Calculated properties

Compound & Symmetry & System & Theory & Remark & Result \\
\hline
CdIrSr₂ & No. 8 & - & LDA & - & density of states within about 0.4 eV of the Fermi level 0.567 states/eV per atom \\
MnIr3 & P4/mmm & +0.75% biaxial strain in the (110) plane & WC & not the ground state & density of states within about 0.4 eV of the Fermi level 1.009 states/eV per atom; largest spin moment on one atom 2.354 μB \\
Ni₂La₂AsP & No. 38 & - & HSE06 & - & density of states within about 0.4 eV of the Fermi level 0.264 states/eV per atom \\
Au₂SiBi₂ & No. 11 & - & HSE06 & - & density of states within about 0.4 eV of the Fermi level 0.300 states/eV per atom \\
NiPt2Cu2Ga & P2/m & - & LDA & - & density of states within about 0.4 eV of the Fermi level 0.537 states/eV per atom \\
YLaMg & No. 107 & shear strain of +2.25% between the [110] and [001] directions & HSE12 & - & density of states within about 0.4 eV of the Fermi level 0.910 states/eV per atom; energy relative to the unstrained cell 1.644 meV/atom; shear stress 0.753 GPa \\
Ta₃NbTi₂N₆ & No. 146 & with the lattice vectors of Ti₂NbMo₃N₆ & r2SCAN+SOC & - & density of states within about 0.4 eV of the Fermi level 0.361 states/eV per atom \\
Ti₂TaN₃ & No. 186 & with the lattice vectors of TaW₂N₃ & GGA-PBEsol & - & density of states within about 0.4 eV of the Fermi level 0.618 states/eV per atom; spin polarisation near the Fermi level -4.27 %; largest spin moment on one atom 0.290 μB \\
BiLa₆O₁₂ & No. 148 & - & r²SCAN & - & density of states within about 0.4 eV of the Fermi level 0.860 states/eV per atom \\
Ga₂Pt₄Ca₃Sr & No. 5 & - & BEEF-vdW & - & density of states within about 0.4 eV of the Fermi level 0.450 states/eV per atom; energy of mixing from Ca2Pt2Ga and Sr2Pt2Ga in the Immm structure 7.705 meV/atom \\
ordered Hf₂Te₀.₅S₀.₅ & No. 38 & - & AM05 & - & density of states within about 0.4 eV of the Fermi level 0.433 states/eV per atom \\
PbSnGe₇Si & No. 8 & - & GGA-PBEsol & - & density of states within about 0.4 eV of the Fermi level 0.099 states/eV per atom; highest zone-centre vibration of the computed cell 366.0 cm⁻¹; energy of mixing from Sn2Ge7Si and Pb2Ge7Si in the Cm structure 1.744 meV/atom \\
AlTaMg₂B₈ & No. 191 & - & r2SCAN+SOC & - & density of states within about 0.4 eV of the Fermi level 0.143 states/eV per atom \\
AuNb₄ & No. 69 & - & r²SCAN & - & density of states within about 0.4 eV of the Fermi level 0.900 states/eV per atom; highest zone-centre vibration of the computed cell 237.4 cm⁻¹ \\
AgPd & No. 70 & - & vdW-DF3-opt1 & - & density of states within about 0.4 eV of the Fermi level 0.578 states/eV per atom \\
CuTi₃N₂ & No. 194 & - & HSE06 & - & density of states within about 0.4 eV of the Fermi level 0.436 states/eV per atom \\